First-principles data

Within PBEsol ΔSCF on r2SCAN+rVV10 geometries, a surface Mo atom (bonded to O and 10 Mo, and to F and Cl of the adsorbate; 1.1 Å below the adsorbate-free surface's top heavy atom; one of 2 alike) beside reacted ClF3 (split into Cl (on Mo) and 3 × F (on Mo)) on Mo(110) surface with a 1/2 ML (2×1) oxygen overlayer in threefold sites (surface concentration Γ = 0.89 nm⁻²) (remark: its lab check passed, but had no case like this; other products may be lower) is found to have a core-level Mo 3d5/2 binding energy (from the Fermi level, calibrated to one measured line) of 228.30 eV and a core-level Mo 3d5/2 binding-energy shift (relative to the substrate's own line) of 0.40 eV.